First-principles data

[GGA-PBEsol] WTaO₄ (Cmmm, no. 65): near-Fermi-level density of states (DOS, window half-width ≈ 0.2 eV) = 0.443 states/eV per atom
[GGA-PBE] wurtzite InP (P6₃mc, no. 186), (10-10) slab, 10.7 Å thick (remark: doubtful: it includes the strain energy of another functional's geometry): surface energy σ = 0.5 J m⁻²; vs experimental value: InP (F-43m): surface energy = 0.86 J/m² ((110) face, fracture surface energy)
[PW91] In2GaAl3P6 (Cm) (remark: doubtful: it includes the strain energy of another functional's geometry): ΔH_f = -0.5 eV per atom
[r²SCAN] Pb₂Ba₃Ge₇ (C2/m, no. 12) (remark: doubtful: the cell and its end members may not have kept one structure): E_mix (ref. BaPb₃ and BaGe₃, both R-3m) = 73.02 meV per atom
[GGA-PBE] Co9S8 (I4/mmm), neutral Co-on-S antisite (4-fold site), 34-atom cell: mean radial displacement of the defect's first coordination shell (positive outward) = 0.087 Å, largest atomic shift in the host crystal = 0.087 Å
[GGA-PBE] InBi (P4/nmm) (remark: doubtful): near-Fermi-level density of states (DOS, window half-width ≈ 0.2 eV) = 0.287 states/eV per atom
[r²SCAN+D3(BJ)] In₂Zn₃S₆ (P3m1, no. 156), Cu dopant on a Zn site (site 3 of 3), 1 out of 9: ΔE_sub = 0.9 eV
[GGA-PBE] wurtzite-derived MgGeN₂, (100) slab, 8.2 Å thick: electron affinity χ = 3.5 eV
[GGA-PBEsol] Ti₃NbSi₄ (Pmmm, no. 47), neutral antisite Si on the Ti sublattice (site 1 of 3), 32-atom supercell: mean radial displacement of the defect's first coordination shell (positive outward) = 0.019 Å, largest atomic shift in the host crystal = 0.235 Å
[optB88-vdW] Cu₂Ni₂Co (I4/mmm, no. 139), (110) slab, 7.0 Å thick: net spin moment = 0.6 μB per atom
[GGA-PBEsol] NiPdSi₂ (Pmc2₁, no. 26), (110) slab, 8.8 Å thick: mean nearest-neighbor separation = 2.299 Å, z_max − z_min of the slab's atomic positions = 7.432 Å, min. internuclear distance = 2.229 Å
[GGA-PBEsol] WSiO₄ (Cmmm, no. 65) (remark: doubtful): near-Fermi-level density of states (DOS, window half-width ≈ 0.4 eV) = 0.250 states/eV per atom